Calculations on a Ti_Cd center in wurtzite cadmium selenide [P63mc] (Ti doping level: 25%) with HSE06 yield a calculated largest eigenvalue gap in the neighborhood of the Fermi level of 1.089 eV, a calculated energy gap between occupied and unoccupied states of 0.525 eV, a net spin magnetisation per cell of 2 μB and a largest single-site spin moment (m_max) of 1.639 μB. Measurements on undoped CdSe (α, P63mc) find a band gap of 1.74 eV (298 K).